Task: estimate the rev-vdW-DF2 on r2SCAN+rVV10 geometries result for the reaction Si-C + H2O → Si-OH + H-C of one molecule with one Si-C bond in hydrogenated amorphous silicon carbide (SiC:H) with 42% H (modelled as Si40C44H60) (mean over 3 typical bonds) (remark: the same calculation in r2SCAN+rVV10 missed its lab check on reaction energies; the glass is a bond-switching model).
Answer: reaction energy ΔE referenced to the isolated molecule and the bare glass, negative if favorable 0.72 eV

Q: What does rev-vdW-DF2 give for the decomposition of Si3H8* into SiH3SiH2SiH2* and H* over Ni/Si-terminated NiSi(010) (lattice constants ordered b < a < c) (remark: not checked against measurements; an adsorbate has partly split)?
A: The ΔEr (each adsorbed species calculated separately) is -0.55 eV.

Task: estimate the optB88-vdW//rev-vdW-DF2 result for the reaction CH3C(C)O* → CH2C(C)O* + H* on Mo(321) (remark: not checked against measurements).
Answer: ΔEr (each adsorbed species calculated separately) -0.14 eV

Q: What does rev-vdW-DF2//r2SCAN+rVV10 give for the reaction HfCp(NMe2)3 → Hf(NMe2)3* + C5H5* (HfCp(NMe2)3 = (cyclopentadienyl)tris(dimethylamido)hafnium) on bare W(110) (1.13 nm² cell) (remark: not checked against measurements)?
A: The ΔE_rxn (separated reactants → adsorbed products) is -3.17 eV.

Q: What does optB88-vdW//r2SCAN+rVV10 give for the reaction Ru(cymene)(chd) → Ru(cymene)* + chd (Ru(cymene)(chd) = (1,3-cyclohexadiene)(p-cymene)ruthenium) on 2×1-reconstructed Si(100) with both atoms of each dimer terminated by one H apiece (1.18 nm² supercell) (remark: not checked against measurements)?
A: The overall energy change of reaction from isolated reactants to isolated products is -0.01 eV.

Q: What does HSE06-D3(BJ)//r2SCAN+rVV10 give for the reaction N-H* + HfCl4 → N-HfCl3* + HCl at a full inhibitor layer of butyltrihydroxysilane (bound by Si(nBu)(OH)3 + NH2* → SiC4H11O3* + NH3; 3.4 per nm²) on amorphous Si3N4 with 4.3 NH2 and 4.3 NH per 100 Å² of surface (1.16 nm² supercell) (remark: not checked against measurements; its edge-sharing tetrahedra may be unusually reactive; one patch of a glass that a learned potential made; the slab has a lower form)?
A: The ΔE_rxn (separated reactants → adsorbed products) is 0.88 eV.

Task: estimate the ωB97M-V//r2SCAN+rVV10 result for the reaction [C4H9O3P]H* + Mo(NtBu)2(NMe2)2 → [C4H9O3P]Mo(NtBu)2(NMe2)* + HNMe2 (Mo(NtBu)2(NMe2)2 = bis(tert-butylimido)bis(dimethylamido)molybdenum) at a full inhibitor layer of butylphosphonic acid (bound by BuPO3H2 + OH* → PC4H10O3* + H2O; 5.4 per nm²), less one molecule per cell, on amorphous Al2O3 with 7.2 OH per 100 Å² of surface (1.11 nm² supercell) (remark: not checked against measurements; a chelated product may be lower; one patch of a glass that a learned potential made; the reference layer relaxed to a lower form; the slab has a lower form).
Answer: ΔE_rxn (separated reactants → adsorbed products) -1.76 eV and overall energy change of reaction from isolated reactants to isolated products -1.40 eV

Task: estimate the rev-vdW-DF2 result for Mo(C6H6)(NH3)* dissociation to Mo(NH3)* + C6H6* on β-Mo2N(001) (Mo/N termination) (remark: this method puts whole depositions too far uphill; close to its periodic image, so may depend on the cell's size).
Answer: ΔEr (each adsorbed species calculated separately) -0.38 eV

Q: What does RPBE//rev-vdW-DF2 give for the reaction acac* → CH3CCHC(CH3)O* + O* on Al/Ni-terminated NiAl(110) (acac: acetylacetonate) (remark: not checked against measurements)?
A: The ΔEr (each adsorbed species calculated separately) is 0.70 eV.

Task: estimate the RPBE//rev-vdW-DF2 result for the elementary step SiFI* + * → SiI* + F* on TaSi2(10-12) with Si termination (remark: not checked against measurements).
Answer: ΔEr (each adsorbed species calculated separately) -0.49 eV

Q: What does rev-vdW-DF2 give for the Al(CH3)Cl* fragmentation step giving AlCl* + CH3* on a CoAl(110) slab with an Al/Co mixed termination (remark: this method puts whole depositions too far uphill)?
A: The ΔEr (each adsorbed species calculated separately) is -0.28 eV.

Task: estimate the r2SCAN+rVV10//rev-vdW-DF2 result for the reaction SiO* → O* + Si* on Si-terminated NbSi2(10-12) (remark: not checked against measurements; the surface itself rearranges).
Answer: ΔEr (each adsorbed species calculated separately) -0.44 eV

Q: What does optB88-vdW//r2SCAN+rVV10 give for the reaction O-H* + EtI → O-C2H5* + HI (EtI = iodoethane) on amorphous SiO2 with 4.1 OH per nm² (1.45 nm² cell) (remark: not checked against measurements; one patch of a glass that a learned potential made; the slab has a lower form)?
A: The ΔE_rxn (separated reactants → adsorbed products) is -0.31 eV, the overall energy change of reaction from isolated reactants to isolated products is 0.27 eV and the energy required to desorb the gaseous product is 0.58 eV.

Task: estimate the r2SCAN+rVV10//rev-vdW-DF2 result for the reaction OH* → H* + O* on Rh(211) (remark: not checked against measurements; the slab's lower magnetic state isn't used).
Answer: ΔEr (each adsorbed species calculated separately) 0.13 eV

Task: estimate the optB88-vdW//r2SCAN+rVV10 result for the reaction [C2H5S]* + HfCl4 → Cl* + [C2H5S]HfCl3 at a full inhibitor layer of ethanethiol (bound by EtSH + OH* → C2H5S* + H2O; 3.3 per nm²) on amorphous HfO2 with 6.7 OH per 100 Å² of surface (1.19 nm² supercell) (remark: not checked against measurements; in the adsorbed product the ligand only bridges to the surface; one patch of a glass that a learned potential made).
Answer: ΔE_rxn (separated reactants → adsorbed products) -1.16 eV

Q: What does r2SCAN+rVV10//rev-vdW-DF2 give for the reaction Ti(cyclo[CCHCHCHCHCH])* → Ti* + cyclo[CCHCHCHCHCH]* on Si-terminated C49-TiSi2(021) (axes a < c < b) (remark: this method puts whole depositions too far uphill)?
A: The ΔEr (each adsorbed species calculated separately) is 0.95 eV.

Task: estimate the RPBE//rev-vdW-DF2 result for the reaction H2O* + O* → 2 OH* on Ru(0001) precovered with 11.8 O per nm² (1.02 nm² cell) (remark: not checked against measurements; the layer rearranges into a higher form than its reference, and a lower one may exist).
Answer: ΔEr (each adsorbed species calculated separately) 0.55 eV

Task: estimate the rev-vdW-DF2//r2SCAN+rVV10 result for the reaction O-H* + RuCpEt(CO)2 → O-Ru(C5H5)(CO)2* + C2H6 (RuCpEt(CO)2 = dicarbonyl(cyclopentadienyl)(ethyl)ruthenium) on TiN(111) + 1 ML O (next-layer N sites) + 1/3 ML H (on O) (0.93 nm² supercell) (remark: not checked against measurements).
Answer: overall energy change of reaction from isolated reactants to isolated products -0.80 eV

Q: What does RPBE//rev-vdW-DF2 give for the reaction AlH(N(CH3)2)* → Al(N(CH3)2)* + H* on Al-terminated Al3Ta(110) (remark: this method puts whole depositions too far uphill)?
A: The ΔEr (each adsorbed species calculated separately) is 0.75 eV.

Q: What does optB88-vdW//rev-vdW-DF2 give for the reaction Ti(CH3CH(CH2)CH3)Br3* → Ti(CH3C(CH2)CH3)Br3* + H* on Al-terminated γ-TiAl(110) (remark: this method puts whole depositions too far uphill)?
A: The ΔEr (each adsorbed species calculated separately) is 0.17 eV.

Q: What does optB88-vdW//rev-vdW-DF2 give for the reaction NH3* + F* → NH2* + HF* on Si-terminated tetragonal MoSi2(112) (remark: not checked against measurements)?
A: The ΔEr (each adsorbed species calculated separately) is 1.38 eV.

Task: estimate the rev-vdW-DF2 result for scission of surface-bound CH3CO into surface-bound CH3 and CO on Co(0001) (remark: not checked against measurements).
Answer: ΔEr (each adsorbed species calculated separately) -0.58 eV

Task: estimate the r2SCAN+rVV10//rev-vdW-DF2 result for the splitting of adsorbed CH3CH2CH3 into adsorbed CH3CH2CH2 and one hydrogen adatom on the silicon-terminated (210) face of TiSi (axis lengths b < c < a) (remark: not checked against measurements).
Answer: ΔEr (each adsorbed species calculated separately) 0.44 eV

Q: What does RPBE//rev-vdW-DF2 give for CH3CHOH(ads) → CH3CHO(ads) + H(ads) on the Cu(111) surface (remark: not checked against measurements)?
A: The ΔEr (each adsorbed species calculated separately) is -0.57 eV.